Calculated properties

## CsInI2 [R-3m], temperature: 600, bands: hse06, carriers: electrons, doping: 19
r²SCAN's bands fitted to HSE06's (with spin-orbit coupling) results
input bandgap (HSE06+SOC): 3.03 eV

## cesium fluorosulfinate (CsSO2F) [Pnma]
r²SCAN's bands fitted to HSE06's (with spin-orbit coupling) results
input bandgap (HSE06+SOC): 6.48 eV

## NaSb3O4Cl2 [Amm2]
r²SCAN's bands fitted to HSE06's (with spin-orbit coupling) results
input bandgap (HSE06+SOC): 2.79 eV

## BaPo [Fm-3m]
r²SCAN's bands fitted to HSE06's (with spin-orbit coupling) results
input bandgap (HSE06+SOC): 1.26 eV

## ZnSnAsP [I212121]
r²SCAN's bands fitted to HSE06's (with spin-orbit coupling) results
input bandgap (HSE06+SOC): 1.13 eV

## Tl2Cu2ZrTe4 [C222]
r²SCAN's bands fitted to HSE06's (with spin-orbit coupling) results
input bandgap (HSE06+SOC): 0.99 eV

## ordered Cs0.5K0.5AgTe [P-3m1], temperature: 300, bands: hse06, carriers: holes, doping: 19
r²SCAN's bands fitted to HSE06's (with spin-orbit coupling) results
input bandgap (HSE06+SOC): 1.25 eV

## β-NaFeO2-type lithium gallium disulfide
r²SCAN's bands fitted to HSE06's (with spin-orbit coupling) results
input bandgap (HSE06+SOC): 4.21 eV